First-principles data

1. cyclo[C(CHCH<sub>2</sub>)CHCHCHCHCH]* → cyclo[C(CHCH)CHCHCHCHCH]* + H* on Ru(10-11): harmonic transition-state theory on optB88-vdW//rev-vdW-DF2 (remark: the same calculation in rev-vdW-DF2 missed its lab check on barriers) log10 of the forward rate constant in s⁻¹ at 200 °C 9.3, log10 of the forward rate constant in s⁻¹ at 300 °C 10.0, log10 of the forward rate constant in s⁻¹ at 400 °C 10.5, lg(k<sub>rev</sub>/s⁻¹) at 300 °C, site-normalised, unit coverages 7.6, log₁₀ of the surface reaction probability per collision from the gas phase at 300 °C 0.0
2. the reaction MoHCp(CO)3* + O* → MoHCp(CO)2* + CO2* on Mo(110): harmonic transition-state theory on RPBE//rev-vdW-DF2 (remark: only an estimate, as no saddle converged) log10 k<sub>fwd</sub> (s⁻¹ per site, unit coverages) at 200 °C -5.3, log10 k<sub>fwd</sub> (s⁻¹ per site, unit coverages) at 300 °C -2.0, log10 k<sub>fwd</sub> (s⁻¹ per site, unit coverages) at 400 °C 0.3, lg(k<sub>rev</sub>/s⁻¹) at 300 °C, site-normalised, unit coverages 5.3